Calculated properties

Formula & Symmetry & System & Method & Remark & Result \\
\hline
amorphous InZnO_x (In/Zn = 5/1) & - & O atom (neighbours In at 2.09 Å (which has 5 O), In at 2.11 Å (6 O), In at 2.17 Å (6 O), In at 2.40 Å (7 O); 3.95 Å from the defect) at interstitial H (charge -1; as H on metal; nearest metals In at 1.8 Å, In at 1.9 Å, Zn at 2.2 Å, Zn at 3.5 Å and In at 3.5 Å) & DFT-r2SCAN & such values missed their lab check; a learned potential made the glass; usually not the lowest form at this charge & quadrupole coupling C_Q of ¹⁷O 3.44 MHz; field-gradient asymmetry η 0.46 \\
monoclinic ZrO2 & P2_1/c & niobium on the zirconium site neighboring a vacant oxygen site, charge +2, spin 1/2, on the O site with 3 Zr at a mean 2.09 Å, about C1 symmetry, nucleus: Nb with 6 O at 1.93 to 2.24 Å, part of the defect and with the most spin & PBEsol on HSE06 geometries & not checked against measurements & quadrupole coupling eQVzz/h of ⁹³Nb 73.3 MHz \\
amorphous GaZnO_x (Ga/Zn = 1/1) & - & O atom (bonded to 4 Zn; 3.13 Å from the defect) at an O vacancy (charge +2; the missing O was bonded to 2 Ga and 2 Zn; nearest metals Ga at 1.9 Å, Zn at 2.2 Å, Zn at 2.3 Å, Ga at 3.3 Å and Zn at 3.6 Å) & DFT-r2SCAN & such values missed their lab check; a learned potential made the glass; includes a lasting rearrangement of the glass & quadrupole coupling C_Q of ¹⁷O -1.42 MHz; field-gradient asymmetry η 0.63 \\
zircon-type ZrSiO4 & - & lanthanum on the zirconium site, charge 0, spin 1/2, about C1 symmetry & r2SCAN on HSE06 geometries & the defect's images may have set the spin's place & net spin on all the La atoms 0.01 electrons; net spin on all the O atoms 1.03 electrons; net spin on all the Si atoms -0.01 electrons; net spin on all the Zr atoms -0.02 electrons \\
Q³ α-cristobalite SiO2(101) surface (4.9 SiOH nm⁻²) & - & band of the Hf-O stretch of OH bonded to Hf (one mode per cell) at the reacting site before the step Hf-O-H* + Hf(NMe2)4 → Hf-O-Hf(NMe2)3* + HNMe2 (earlier: HfCl4 binds at O-H and loses Cl as HCl, then H2O replaces the grafted group's Cl with OH, releasing HCl (three times)), 1.6 nm² cell & r2SCAN+rVV10 & - & mean length of the stretching bonds 1.917 Å; Cartesian force constant between the bond's two atoms (along the bond) 25.1 eV/Å² \\
bare GaN(10-10) & - & ordered monolayer of the carboxylic acid C13H23F3O2 (R-COOH → RCOO* + H*, R = 12,12,12-trifluorododecyl, H* on a surface anion) & BEEF-vdW on rev-vdW-DF2 geometries & this kind of calculation missed its lab check & packing density with the lowest energy per molecule (out of 2.43, 3.04 and 4.06) 3.04 molecules/nm² \\
HfO2 & Pca21 & In on Hf's site, net spin 1 μB at charge -2 and 0 μB at charge -3 & DFT-HSE06 & one charge is never the lowest (negative U); the same atoms are lower as another defect; from an extrapolated curve; such values missed their lab check & relaxation energy (charge -3, from the geometry of charge -2) 1.39 eV; Huang Rhys factor (charge -3, from the geometry of charge -2) 53 \\
clean bixbyite In2O3(111) surface & - & F atom (in F5Mo; bonded to Mo; one of 2 alike) of reacted MoF6 (split into F5MoO (with O from the slab, on In) and F (on In)), coverage 0.56 per nm² & r2SCAN ΔSCF on r2SCAN+rVV10 geometries & not checked against measurements; other products may be lower; less sure, as electrons probably drifted into a level that the hole pulls down & core-level F 1s binding-energy shift (relative to F bonded to Mo in gaseous MoF6) -1.97 eV; final-state (screening) part of the F 1s shift (relative to F bonded to Mo in gaseous MoF6) -1.30 eV \\
pristine (110) surface of rutile SnO2 & - & ordered monolayer of the phosphonic acid C11H23O3P (R-PO(OH)2 → RPO3H* + H*, R = undec-10-enyl, H* on a surface anion), 3.11 molecules per nm², 2 per cell & optB88-vdW on rev-vdW-DF2 geometries & not checked against measurements; sensitive to the slab's thickness; a proton has passed between the heads, so the equation gives their average form & reaction energy per molecule (from the uncoated surface and the gas, negative if favourable) -4.55 eV \\
the transition state in the aqueous cleavage of the Al-N bond of Al(NH2)2(NH3)-NHAl(NH2)2(NH3) (a cluster model of AlN) by OH⁻ & - & 3 further explicit waters, etchant at 1 mol/L, hydrolysis; at this point: Al-N breaks & ωB97M-V/SMD//B3LYP-D4 & - & Al-N Wiberg bond order (bond to the leaving group) 0.07; intrinsic atomic orbital charge on the central Al 1.38 e; intrinsic atomic orbital charge on the leaving N -1.08 e \\
gas-phase silylation reaction NiCl2 + SiHCl3 → Ni(SiCl3)Cl + HCl & - & - & transition-state theory with Eckart tunneling on r2SCAN-D4//ωB97X-D3(BJ) (ωB97X-V for some structures) & not checked against measurements; needs a change of spin, so may be far slower; another path, which needs no crossing of spins, may set the rate & log10 of the rate constant in cm³ molecule⁻¹ s⁻¹ (100 °C, singlet path, high-pressure limit) -21.0; log10 of the rate constant in cm³ molecule⁻¹ s⁻¹ (200 °C, singlet path, high-pressure limit) -18.6; log10 of the rate constant in cm³ molecule⁻¹ s⁻¹ (300 °C, singlet path, high-pressure limit) -17.2; log10 of the rate constant in cm³ molecule⁻¹ s⁻¹ (400 °C, singlet path, high-pressure limit) -16.4 \\
2 H at a regular Ge–Ge bond near the interface of GeO2 on Ge(001) [model 2] & - & 0.0 Å into the Ge from interface 1 & HISS & one site in one model; a metastable level in HSE06; the passivant doesn't stay bonded at the defect; the defect moves or rebonds away from this site; the same calculation in HSE06 missed its lab check & transition level above valence band of Ge (+2/+1) 0.25 eV \\
interstitial O in amorphous In-Ga-Zn oxide (In:Ga:Zn = 1:1:4) & - & at a site where it rests at charge 0 as a peroxide ion, with O bonded to Zn at 2.00 Å, In at 2.20 Å, and O bonded to Zn at 1.97 Å, Zn at 1.99 Å, Fermi level at the conduction band minimum, against ½O2 & DFT-r2SCAN & a learned potential made the glass; not checked against measurements, and a related check on crystals missed; one site in one model; includes a lasting rearrangement of the glass & formation energy (charge -2) -1.07 eV \\
the reaction Hf(NH3)CpCl3* → HfCpCl3* + NH3* on Hf/N-terminated HfN(100) & - & - & r2SCAN+rVV10//rev-vdW-DF2 & this method puts whole depositions too far uphill; an adsorbate's ring lies on the surface, and has nearly left its metal & reaction energy (each species adsorbed separately) 0.02 eV \\
clean Ti(0001) single-crystal surface & - & ordered monolayer of the phosphonic acid C12H27O3P (R-PO(OH)2 → RPO3H* + ½ H2, R = dodecyl) & rev-vdW-DF2 & not checked against measurements; r2SCAN+rVV10's magnetism here may be an artefact; a small difference, which magnifies errors; at one density or more, a packing that reacted further is lower, so the layer may not last; at one density or more, without spin, though the layer may be magnetic & reaction energy per added molecule (on going from 3.37 to 3.85 per nm², negative if favourable) -4.2 eV \\
Hf0.5Zr0.5O2 (polar orthorhombic Pca2₁) doped with Ga on 12.5% of the cation sublattice and charge-balanced by vacancies on 3.12% of O sites & - & clamped to the polar phase's (001) plane at 0% biaxial strain, in its own lowest orientation, one quasi-random Hf14Zr14Ga4O62 cell & HSE06 on r2SCAN+rVV10 geometries & not checked against measurements & energy relative to the polar Pca21 film 0.0 meV per formula unit \\